Calculated properties

(001) Sc4TiO4Se4 surface in C2/m, no. 12, film 16.2 angstroms in thickness
functional: HSE06
computed energy band gap: 0.00 eV

(110) Hf3ZnO surface in Cmcm, no. 63, film 9.6 angstroms in thickness
functional: HSE06
electronic DOS in a window of about ±0.2 eV centered on the Fermi energy: 0.626 states/eV per atom

Mo3Se4 in R-3, no. 148, I atom occupying a Se lattice site (I_Se) (3-fold site), 1-in-16 replacement
functional: HSE06
computed largest energy gap near the Fermi level: 1.603 eV
computed highest occupied to lowest unoccupied eigenvalue gap: 0.000 eV
experiment: undoped Mo3Se4 (Chevrel phase, R-3): band gap = 0 eV (a metal, no gap)

CaNi3O4 in Pm-3n, no. 223, neutral missing Ni atom (v_Ni), pure-element reservoirs, 32-atom supercell
functional: r2SCAN+rVV10
defect formation energy: 1.74 eV